G₀W₀@r²SCAN (with r²SCAN's spin-orbit coupling added) run on AgMg2GaSe4 (I-42m) finished: calculated smallest direct gap from G0W0 with spin-orbit coupling = 2.93 eV, calculated energy of the minimum direct gap above E_g in G₀W₀ with SO coupling = 0.00 eV